compound & symmetry & functional & result \\
\hline
Pr12MgNi6 & No. 204 & DFT-r2SCAN & mean atomic volume 27.6 Å^3/atom \\
LuOs2Si2 & I4/mmm & r2SCAN, Reuss's bound at 300 K & r2SCAN-calculated K_Reuss at room temperature 182.3 GPa \\
USn3 & No. 221 & DFT-r2SCAN & modulus of rigidity 30 GPa; Young's modulus E 78 GPa \\
Al4C2SeS & No. 82 & r2SCAN with independent particles and HSE06's gap, at 589 nm & Δn at 589 nm (for hν < direct Eg) 0.079; refractive index at 589 nm (for photon energies below the direct gap) 2.59 \\